First-principles data

reaction intermediate for the protolytic cleavage RuCl₂(CO)₃ + N₂H₄ → Ru(NH₂NH)Cl(CO)₃ + HCl (gas phase), S = 0, reacting bonds present: only the original H-N and the newly formed Ru-N by r2SCAN-D4//ωB97X-D3(BJ) (remark: not checked against measurements) -> relative enthalpy at 298 K (vs. separated reactants) -111.7 kJ/mol
oxygen vacancy with incorporated nitrogen near the interface between amorphous Al₂O₃ and the amorphous InGa₃Zn₂O₈ beneath it, z = 5.2 Å into amorphous Al₂O₃, with z = 0 at interface 1 by HSE06 (remark: one site in one model; a metastable level; includes a wider rearrangement of the stack; this method missed its lab check) -> E(+4/+3) − EV, with EV of amorphous InGa₃Zn₂O₈ 1.06 eV, E(+3/+2) − EV, with EV of amorphous InGa₃Zn₂O₈ 1.88 eV, E(+2/+1) − EV, with EV of amorphous InGa₃Zn₂O₈ 1.67 eV